{"compound": "amorphous InGaZnO4 (cooled at 3 K/ps)", "system": "Ga atom (bonded to 4 O; 3.03 Å from the defect) (the lower in coupling of 2 such) at an O vacancy (charge +2; the missing O was bonded to 1 In, 1 Ga and 1 Zn; nearest metals Zn at 2.3 Å, Zn at 2.8 Å, Ga at 3.0 Å, Ga at 3.0 Å and In at 3.2 Å)", "method": "r2SCAN", "remark": "such values missed their lab check; a learned potential made the glass", "quadrupole coupling C_Q of ⁷¹Ga [MHz]": 11.0, "field-gradient asymmetry η": 0.71}
{"compound": "free-standing (101) slab of tetragonal (P42/nmc) Hf0.5Zr0.5O2 with 6 cation layers", "system": "indexed on a 3.6 × 3.6 × 5.2 Å cell, Hf and Zr in alternate planes, bare, doped with 2 La for Hf and 1 O vacancy per 45 Å² cell, dopants in the middle layers", "method": "LDA on r2SCAN+rVV10 geometries", "remark": "not checked against measurements; includes the doped film's leaving its phase", "solution energy (taking up hexagonal La2O3 and giving off monoclinic HfO2) [eV per La]": -0.372, "magnitude of the change on doping in the vacuum-level step [eV]": 0.44}
{"compound": "the gas-phase dissociation ScMe3 → ScMe2 + CH3", "method": "r2SCAN-D4//ωB97X-D3(BJ)", "remark": "not checked against measurements", "bond dissociation energy at 0 K [eV]": 2.67}
{"compound": "the transition state in the aqueous cleavage of the Si-O bond of Si(CH3)2-O in the ring Si(CH3)2O(SiH2O)2 (a cluster model of a low-k organosilicate) by water (helped by H3PO4)", "system": "3 further explicit waters, etchant at 1 mol/L, direct path with no adduct; at this point: Si-O forms, Si-O breaks and 2 H transfers", "method": "ωB97M-V/SMD//B3LYP-D4", "Si-O Wiberg bond order (bond to the leaving group)": 0.38, "intrinsic atomic orbital charge on the central Si [e]": 1.64, "intrinsic atomic orbital charge on the leaving O [e]": -0.89, "Si-O Wiberg bond order (forming bond)": 0.34}
{"compound": "H-terminated Si(100)-(2×1), one H per surface dimer atom", "system": "reaction Si-H* + Hf(MeCp)2Me2 → Si-Me* + HfH(MeCp)2Me (Hf(MeCp)2Me2 = dimethylbis(methylcyclopentadienyl)hafnium), 1.18 nm² of surface per supercell", "method": "r2SCAN+rVV10", "remark": "this method missed its lab check on barriers; crowded by its periodic images", "activation barrier (from the adsorbed state) [eV]": 1.15}
{"compound": "an O vacancy with added H near the interface of amorphous Al2O3 on bixbyite In2O3(001)", "system": "4.7 Å into the bixbyite In2O3 from interface 1", "method": "r2SCAN", "remark": "one site in one model; the passivant doesn't stay bonded at the defect; its depth differs with its charge; this method missed its lab check", "O-H bond length (charge state +3) [Å]": 0.970, "harmonic O-H stretch wavenumber (charge state +3) [cm-1]": 3660, "anharmonic O-H stretch wavenumber (charge state +3) [cm-1]": 3473, "harmonic O-D stretch wavenumber (charge state +3) [cm-1]": 2665, "anharmonic O-D stretch wavenumber (charge state +3) [cm-1]": 2565}
{"compound": "the reaction MoO(N(CH3)2)* → MoO* + N(CH3)2* on Mo(111)", "method": "rev-vdW-DF2", "remark": "this method missed its lab check", "activation barrier from the adsorbed reactant [eV]": 0.65}
{"compound": "β-silicon nitride", "system": "V_{N}-C_{Si} associate, charge 0, spin 1/2, on the N site with 3 Si at a mean 1.73 Å, about Cs symmetry, nucleus: Si with 4 N at 1.73 to 1.74 Å, 5.17 Å from the atom with the most spin, mean of 2 alike", "method": "HSE06", "remark": "the isotropic part lacks core polarization", "isotropic ²⁹Si hyperfine coupling a [MHz]": -5.49, "axial ²⁹Si hyperfine coupling b (A∥ = a + 2b) [MHz]": -0.36}
{"compound": "elementary step *Ru(tmm)(CO)2 → *Ru(CO)2 + *tmm over Ru(10-11)", "system": "tmm: trimethylenemethane", "method": "r2SCAN+rVV10//rev-vdW-DF2", "remark": "the same calculation in rev-vdW-DF2 missed its lab check", "activation barrier from the adsorbed reactant [eV]": 0.83}
{"compound": "the gas-phase dissociative ionization e⁻ + NbOCl3 → NbOCl2 + Cl⁺ + 2 e⁻", "method": "B2GP-PLYP-D3(BJ)//ωB97X-D3(BJ)", "remark": "not checked against measurements", "thermochemical threshold energy at 0 K [eV]": 17.44}
{"compound": "monoclinic zirconia", "system": "diffusion of interstitial W, path: the lowest for long-range travel along one line, charge +2", "method": "r2SCAN", "remark": "a rival form or path lies close; a doubtful electronic state; not checked against measurements", "migration barrier at a hydrostatic volume change of -1.5% [eV]": 2.952, "migration barrier at a hydrostatic volume change of +1.5% [eV]": 2.855, "migration barrier at -2% biaxial strain in the (001) plane [eV]": 3.338, "migration barrier at +2% biaxial strain in the (001) plane [eV]": 2.527, "migration barrier at -1% strain under uniaxial stress along [100] [eV]": 2.900, "migration barrier at +1% strain under uniaxial stress along [100] [eV]": 2.915}
{"compound": "(OH + H)/Ge(100)-(2×1) with one pair on every dimer and all pairs oriented alike along the row", "system": "band of the Ge-O stretch of O bonded to Ge and Mo (mixed with the skeletal bend at Mo bonded to Cl and three O; one mode per cell) at the reacting site after the step O-H* + MoO2Cl2 → O-MoO2Cl* + HCl, computational cell 1.3 nm² in area", "method": "rev-vdW-DF2", "remark": "the product may have lower forms", "harmonic wavenumber [cm-1]": 438}